At the DFT-r2SCAN level, a single O vacancy near where noncrystalline Al2O3 meets the (11-20) face of ZnO (4.2 Å deep in the a-Al2O3 layer measured from interface 2, bonded to 3 Al) (remark: one site in one model; one charge is only metastable; the same calculation in HSE06 missed its lab check) shows a +1/0 trap level above the ZnO valence band edge of 1.77 eV.